DFT results

Formula; Symmetry; System; Method; Result
Sr2PbO4; Cmce; -; r²SCAN; "mean electronic relative permittivity 4.278; long-wavelength refractive index (mean over directions) 2.068"
rhombohedral Y2SSe2; R-3m; -; DD-RSH-CAM; computed band gap 2.86 eV
rhombohedral InKCs2Cl6; R-3; -; PBEsol; "lowest optical phonon at the zone centre (negative if imaginary) 21.38 cm⁻¹; mean electronic relative permittivity 2.786; long-wavelength refractive index (mean over directions) 1.669; birefringence (extraordinary less ordinary index) 0.004"
ThSi2-type yttrium disilicide; -; +3% uniaxial strain along [100]; PBEsol; lowest optical phonon at the zone centre (negative if imaginary) 95.06 cm⁻¹